With PBEsol, we obtain for Mg3CdZn4Se8 (P3m1) a formation energy per atom of -0.84 eV/atom. With GW (G₀W₀@PBEsol), we obtain for CdMgZn2Te4 (I-4) a calculated energy gap of 2.25 eV. With GFN1-xTB (tight binding), we obtain for Ga4InP5 (R3m) (remark: without LO-TO splitting) an ω_max(Γ) of 368 cm-1. Calculations on HgRuMo (I4mm) with HSE12s yield a density of states N(E) averaged over approximately EF ± 0.2 eV of 0.579 states/eV per atom, a mean magnitude of the group velocity on the Fermi surface of 4.747 10⁵ m/s, a shear modulus (VRH average) of 81.80 GPa, a Young's modulus (Voigt–Reuss–Hill average) of 210.4 GPa, an elastic stiffness c11 of 312.4 GPa and an elastic stiffness c12 of 79.59 GPa.